Simulation summary

1. LaCrOSe2 (Pnma): r2SCAN current spin polarization P (maximized over direction) 0.0 %, largest altermagnetic splitting between spin-up and spin-down bands 0.00 eV, average altermagnetic spin splitting 0.000 eV, energy of the lowest non-altermagnetic order relative to the lowest altermagnetic order -0.8 meV per magnetic atom
2. IrNb₆Si (C2): r2SCAN mean atomic volume 17.4 Å3/atom